Simulation summary

rev-vdW-DF2 run on Zn(C2H5)2F* + RuF4* → Ru(C2H5)F4* + Zn(C2H5)F* on Ru(0001) (remark: this method puts whole depositions too far uphill) finished: ΔEr (each adsorbed species calculated separately) = -0.44 eV
LAK on r2SCAN geometries run on low-density amorphous structure of InGaZnO4 at 5.24 grams per cubic centimetre, Zn atom (neighbours O at 1.90, 1.93 and 2.13 Å; nearest metal Ga at 2.75 Å; 1.7 Å from the defect) at an O vacancy (charge +1; the missing O was bonded to 1 In and 2 Zn; nearest metals Zn at 1.7 Å, In at 2.2 Å, Zn at 2.3 Å, Zn at 3.7 Å and In at 4.0 Å) (remark: a learned potential made the glass; this form is never the stable one in HSE06) finished: s-projected atomic spin population (PAW sphere) = 0.035 electrons, spin-up minus spin-down p occupancy of the atom's PAW sphere = 0.041 electrons, l = 2 spin population in the atom's PAW augmentation sphere = 0.006 electrons